Task: estimate the PBE result for LiCrRu2 (Fm-3m) (+1% biaxial strain in the (001) plane).
Answer: lowest optical phonon at the zone centre (negative if imaginary) 94.28 cm⁻¹